DFT results

Compound, Symmetry, Functional, Result
monoclinic ordered CsAcSe1.5S0.5, Pm, DFT (PBEsol), shear modulus (Hill average) 17.75 GPa; Young's modulus (Hill average) 45.15 GPa; highest zone-centre vibration of the computed cell 193.3 cm⁻¹; energy of mixing from CsAcS2 and CsAcSe2 in the R-3m structure 2.926 meV/atom; Poisson's ratio (Hill average) 0.272; longitudinal speed of sound in a polycrystal 3.172 km/s
monoclinic ordered Ag2Si0.5Ge0.5Se0.5S2.5, Cm, SevenNet-l3i5 (machine-learned potential), shear modulus (Hill average) 12.02 GPa; Young's modulus (Hill average) 33.35 GPa; highest zone-centre vibration of the computed cell 523.4 cm⁻¹; energy of mixing from Ag4SiGeSe6 and Ag4SiGeS6 in the Cm structure -2.602 meV/atom; Poisson's ratio (Hill average) 0.388; longitudinal speed of sound in a polycrystal 3.772 km/s
RbKLiAs, P21/m, MACE-MPA-0 (machine-learned potential), shear modulus (Hill average) 6.81 GPa; Young's modulus (Hill average) 17.78 GPa; Poisson's ratio (Hill average) 0.305; longitudinal speed of sound in a polycrystal 3.044 km/s; transverse speed of sound in a polycrystal 1.613 km/s; elastic Debye temperature 167.8 K
Si7C, I-42m, r2SCAN meta-GGA, shear modulus (Hill average) 85.09 GPa; Young's modulus (Hill average) 205.5 GPa; elastic constant C11 201.9 GPa; elastic constant C12 74.07 GPa; elastic constant C13 75.21 GPa
hexagonal Sc2MgN, P63/mmc, PET-OMat-S (machine-learned potential), shear modulus (Hill average) 35.83 GPa; Young's modulus (Hill average) 92.54 GPa; elastic constant C11 161.3 GPa; elastic constant C12 57.73 GPa; elastic constant C13 23.90 GPa; elastic constant C33 139.7 GPa
PtPd2Cd, P4/mmm, PET-OMAD-S (machine-learned potential), shear modulus (Hill average) 48.86 GPa; Young's modulus (Hill average) 134.0 GPa; elastic constant C11 205.7 GPa; elastic constant C12 151.3 GPa; elastic constant C13 160.9 GPa; elastic constant C33 206.7 GPa
monoclinic SnCdCu2SSe3, Cm, PET-OMAD-S (machine-learned potential), shear modulus (Hill average) 20.44 GPa; Young's modulus (Hill average) 55.29 GPa; highest zone-centre vibration of the computed cell 303.0 cm⁻¹; Poisson's ratio (Hill average) 0.352; longitudinal speed of sound in a polycrystal 3.989 km/s; transverse speed of sound in a polycrystal 1.905 km/s
tetragonal Ga2MgSiSb4, I-42m, PET-OMat-S+D3(BJ) (machine-learned potential), shear modulus (Hill average) 25.41 GPa; Young's modulus (Hill average) 64.87 GPa; elastic constant C11 72.34 GPa; elastic constant C12 37.33 GPa; elastic constant C13 36.83 GPa; elastic constant C33 68.39 GPa
tetragonal Pt4W, I4/m, EAM (force field), shear modulus (Hill average) 37.44 GPa; Young's modulus (Hill average) 106.3 GPa; elastic constant C11 266.4 GPa; elastic constant C12 199.4 GPa; elastic constant C13 206.5 GPa; elastic constant C33 244.1 GPa
tetragonal In3RuFe2, P4/mmm, SevenNet-l3i5 (machine-learned potential), shear modulus (Hill average) 29.11 GPa; Young's modulus (Hill average) 80.38 GPa; elastic constant C11 118.4 GPa; elastic constant C12 97.04 GPa; elastic constant C13 116.3 GPa; elastic constant C33 171.7 GPa
monoclinic Cd2MgSeTe2, Cm, PET-MAD-S 1.6 (machine-learned potential), shear modulus (Hill average) 13.37 GPa; Young's modulus (Hill average) 36.10 GPa; Poisson's ratio (Hill average) 0.350; longitudinal speed of sound in a polycrystal 3.408 km/s; transverse speed of sound in a polycrystal 1.637 km/s; elastic Debye temperature 172.0 K
CuHg2GaTeSe2S, P1, DFT (PBEsol), shear modulus (Hill average) 19.84 GPa; Young's modulus (Hill average) 53.43 GPa; highest zone-centre vibration of the computed cell 289.5 cm⁻¹; energy of mixing from CuHg2GaTe3S and CuHg2GaSe3S in the Cm structure 8.033 meV/atom; Poisson's ratio (Hill average) 0.347; longitudinal speed of sound in a polycrystal 3.480 km/s